Computed values

Crystal & Symmetry & Case & Functional & Remark & Energy of formation [eV] \\
\hline
Ga4PAs3 & Pmm2 & neutral Ga interstitial, 32-atom cell, from the pure elements & DFT (PBEsol) & doubtful & 2.82 \\
stannite-type CZGS & - & neutral vacant Zn site, pure-element reservoirs, 32-atom supercell & DFT (PBEsol) & - & 2.08 \\
brownmillerite barium indate & - & neutral vacant O site (site 1 of 3), pure-element reservoirs, 36-atom supercell & SevenNet-l3i5 (machine-learned potential) & - & 3.41 \\
ordered Zr$_{1.5}$Hf$_{1.5}$N$_4$ & Imm2 & neutral native Hf interstitial, pure-element reservoirs, 28-atom supercell & BLYP & doubtful: it includes the strain energy of another functional's geometry & 1.87 \\